α-cristobalite SiO2(101) surface with 4.9 single silanol groups per nm², C atom (in C6H18N3Zr; bonded to 3 H and N; one of 2 alike) of the adsorbed product of the step O-Zr(NEtMe)3* + NH3 → O-Zr(NH2)(NEtMe)2* + HNEtMe (earlier: Zr(NEtMe)4 binds at O-H and loses NEtMe as HNEtMe), adsorbed at a surface density of 0.61 × 10¹⁴ per cm² by PBEsol ΔSCF on r2SCAN+rVV10 geometries (remark: not checked against measurements; the product may have lower forms) -> core-level C 1s binding-energy shift (relative to C bonded to 3 H and N in gaseous Zr(NEtMe)4, a mean over 4 such atoms) 0.03 eV